Calculated properties

reaction Ir(EtCp)(CO)2* → Ir(cyclo[C(CHCH3)CHCHCHCH])(CO)2* + H* on Ir(111); RPBE//rev-vdW-DF2 (remark: an adsorbate's ring lies on the surface, and has nearly left its metal); activation energy (Ea) relative to the adsorbed reactant state: 0.62 eV